Calculated properties

compound & case & functional & remark & result \\
\hline
an O vacancy near the interface of SiO2 on Si(001) & 1.3 Å into the amorphous SiO2 from interface 1, total charge 0, reaction: Si-Si + HF → Si-F + H-Si & r²SCAN & one path at one site in one model; not checked against measurements & energy of the initial state relative to the neutral site alone and HF in the gas -0.05 eV; energy of the transition state relative to the neutral site alone and HF in the gas 1.41 eV; energy of the final state relative to the neutral site alone and HF in the gas -1.54 eV \\
regular Hf-O bond near the interface of HfO$_2$ on Si(001) & 1.7 Å into the amorphous HfO2 from interface 1, the upper (001) face of Si against HfO2, total charge 0, reaction: among the atoms of Hf-O + HF, a step that breaks Si-O, O-Hf, O-H and Hf-F and forms Si-F, O-H and O-Hf & r2SCAN+rVV10 & one path at one site in one model; an end point may not be fully relaxed; not checked against measurements & energy of the initial state relative to the neutral site alone and HF in the gas -1.07 eV; energy of the final state relative to the neutral site alone and HF in the gas 0.43 eV \\